## H-terminated Ge(110) (one H per surface Ge atom), etch step (*Ge)(*GeH)2GeH + HBr(g) → (*Ge)(*GeH)2GeBr + H2(g) (HBr replacing H), simulation cell of 1.36 nm²
r2SCAN+rVV10 results
Ge–Br distance of the newly created bond at the product geometry: 2.36 angstrom